gaseous IrO2Cl, name: chlorodioxoiridium by ωB97M-V//ωB97X-D3(BJ) (remark: not checked against measurements) -> adiabatic ionization energy 10.52 eV, adiabatic electron affinity 2.77 eV
gaseous (CH3)2CHNCHNH by ωB97M-V//ωB97X-D3(BJ) (remark: not checked against measurements) -> adiabatic ionization energy (the cation is rearranged) 5.78 eV
gaseous FeCp(SiH3)(CO)2, name: dicarbonyl(cyclopentadienyl)(silyl)iron by r2SCAN-D4//ωB97X-D3(BJ) (remark: not checked against measurements; the double hybrid and the other functionals disagree) -> adiabatic ionization energy 7.71 eV
gaseous Mn(MeCp)(CO)3, name: tricarbonyl(methylcyclopentadienyl)manganese by ωB97M-V//ωB97X-D3(BJ) (remark: the double hybrid and the other functionals disagree) -> adiabatic ionization energy 7.25 eV
gaseous NH2CH2CH2CH2 by ωB97M-V//ωB97X-D3(BJ) (remark: not checked against measurements) -> adiabatic ionization energy (the cation is rearranged) 5.71 eV
gaseous C4F10, name: decafluorobutane by ωB97M-V//ωB97X-D3(BJ) -> adiabatic ionization energy 12.02 eV
gaseous CH3CCHC(CH2)CH3 by ωB97M-V//ωB97X-D3(BJ) (remark: not checked against measurements) -> adiabatic ionization energy (the cation is rearranged) 5.78 eV
gaseous Si(OMe)2(StBu), name: (tert-butanethiolato)dimethoxosilicon by ωB97M-V//ωB97X-D3(BJ) (remark: not checked against measurements) -> adiabatic ionization energy 5.65 eV
gaseous SiH3, name: silyl radical by ωB97M-V//ωB97X-D3(BJ) -> adiabatic ionization energy 7.97 eV, adiabatic electron affinity 1.45 eV
gaseous NCl2Br, name: bromodichloroamine by B2GP-PLYP-D3(BJ)//ωB97X-D3(BJ) (remark: not checked against measurements) -> adiabatic ionization energy 9.34 eV, vertical electron affinity 1.31 eV, adiabatic electron affinity (the anion is much stretched) 2.50 eV, anion vertical detachment energy (the anion is much stretched) 3.38 eV
gaseous AsH2(NHtBu), name: (tert-butylamino)arsine by r2SCAN-D4//ωB97X-D3(BJ) (remark: not checked against measurements; the ion is at best metastable) -> adiabatic ionization energy 7.64 eV
gaseous BCl(StBu), name: (tert-butanethiolato)chloroboron by ωB97M-V//ωB97X-D3(BJ) (remark: not checked against measurements) -> adiabatic ionization energy 6.34 eV